DFT results

Task: estimate the PBEsol result for a neutral vacant Mo site ($\mathrm{Va_{Mo}}$) (site 1 of 2) in ordered W$_{0.5}$Mo$_{0.5}$N (P3m1) (32-atom cell).
Answer: D(E) averaged from about 0.4 eV below to about 0.4 eV above E$_F$ 0.346 states/eV per atom

Q: What does PBEsol give for an In atom occupying a Re lattice site ($\mathrm{In_{Re}}$) in MoReS$_2$Te$_2$ (Imm2) (1 in 4)?
A: The D(E) averaged from about 0.4 eV below to about 0.4 eV above E$_F$ is 0.388 states/eV per atom.

Task: estimate the vdW-DF-C09 result for an Ag atom occupying an Au lattice site ($\mathrm{Ag_{Au}}$) in PdAu (R$\bar{3}$m) (under +0.8% of biaxial strain in the (0001) plane ({111} on the underlying cubic axes), 25% Ag) (remark: doubtful).
Answer: D(E) averaged from about 0.4 eV below to about 0.4 eV above E$_F$ 0.564 states/eV per atom

Q: What does PBE give for VTaC2 (R-3m)?
A: The D(E) averaged from about 0.4 eV below to about 0.4 eV above E$_F$ is 0.436 states/eV per atom.

Q: What does SCAN give for Co$_3$NiSi$_8$ (Pm$\bar{3}$m)?
A: The D(E) averaged from about 0.4 eV below to about 0.4 eV above E$_F$ is 0.238 states/eV per atom.

Q: What does PBE give for VNbSe$_5$ (P2/m)?
A: The D(E) averaged from about 0.4 eV below to about 0.4 eV above E$_F$ is 0.532 states/eV per atom.

Q: What does r2SCAN give for neutral antisite S on the Ni sublattice ($\mathrm{S_{Ni}}$) (4-fold site) in trinickel tetrasulfide (I4$_1$/amd) (28-atom cell)?
A: The D(E) averaged from about 0.4 eV below to about 0.4 eV above E$_F$ is 0.480 states/eV per atom.

Q: What does rev-vdW-DF2 give for a La atom occupying an Y lattice site ($\mathrm{La_{Y}}$) (next to 4 Mg and 8 Y) in MgY$_2$ (R32) (1 in 16)?
A: The D(E) averaged from about 0.4 eV below to about 0.4 eV above E$_F$ is 1.232 states/eV per atom.